DFT results

F2O6PdTe2 [P-3]; HSE06 hybrid DFT; calculated bandgap: 0.00 eV
TiWAl6 [C2/m]; revTPSS; calculated bandgap: 0.00 eV
Ag2Au6Mn [C2/m]; HSE06 hybrid DFT; calculated bandgap: 0.00 eV
AgLi3Lu4Te8 [P-3m1]; r²SCANh; calculated bandgap: 1.71 eV